crystal; system; method; remark; mean initial-state W 4f binding energy shift of 3 atoms at 1.9 Å from the defect centre, relative to the pristine crystal [eV]; initial-state Se 3d core-level binding energy shift relative to the pristine crystal, averaged over 5 atoms at 3.7 Å from the defect center (lower value of 2 inequivalent site types at that distance) [eV]; mean Se 3d BE shift vs. defect-free bulk in the initial-state approximation (6 atoms 3.7 Å from the defect centre, higher-valued of 2 groups at this distance) [eV]
2H-WSe2; Cl_Se-P_Se, 2H phase, at the experimental lattice parameters, q = 0; r2SCAN meta-GGA; such values missed their lab check, which had only other elements; 0.06; -0.01; 0.05